{"formula": "Ni₂Pt₂Fe₃", "sg": "P-1", "xc": "r²SCAN", "net magnetic moment [μB per atom]": 1.61}
{"formula": "LuSbI₆", "sg": "C2", "case": "atomically thin sheet, number of layers: 2", "xc": "HISS", "calculated band gap [eV]": 3.52}
{"formula": "TiNb3CN3", "sg": "Pm-3m", "case": "neutral N vacancy, 32-atom cell", "xc": "SCAN+rVV10", "density of states within about 0.4 eV of the Fermi level [states/eV per atom]": 0.424}
{"formula": "Na2TlFeO4", "sg": "P2/m", "case": "neutral O vacancy (6-fold site), 32-atom cell", "xc": "MVS", "net spin moment of the cell [μB]": 0.000, "largest spin moment on one atom [μB]": 4.110}